First-principles data

- monoclinic potassium calcium copper fluoride (K₂CaCu₃F₁₂) (space group C2/m, no. 12): DFT (r2SCAN) net magnetic moment μ 0.08 μB per atom
- monoclinic lithium aluminum chromium oxide (Li₃Al₂CrO₆) (space group C2/m, no. 12): r2SCAN+U net magnetic moment μ 0.00 μB per atom